First-principles data

crystal  symmetry  method  calculated band gap Eg [eV]  experiment
α-Zn3P2  P42/nmc  HSE06  1.2  band gap = 1.5 eV (tetragonal, direct)